DFT results

Q: What does r²SCAN give for y-YPS (+2% equibiaxial strain in (001), other strain components zero)?
A: The effective mass of electrons is 0.48 m₀.

Q: What does AM05 give for GeLi2Se3 [Imm2] (remark: doubtful)?
A: The effective mass of electrons is 0.24 m₀.

Task: estimate the r²SCAN result for AlGaO7Zn4 [P6_3/mmc].
Answer: effective mass of electrons 0.28 m₀

Task: estimate the rVV10 result for CH3I [P2_1/c] (remark: doubtful).
Answer: effective mass of electrons 1.73 m₀